[optB88-vdW] Zr2Ag (I4/mmm), gold replacing silver (Au_{Ag}), 1 in 9: DOS within ~0.4 eV of E_F = 0.810 states/eV per atom
[PBEsol] Ca2AlSi, thin (010)-oriented layer, about 11 Å thick (on the ordered crystal's own axes), with Li for the outermost Ca: theoretical energy band gap = 0.00 eV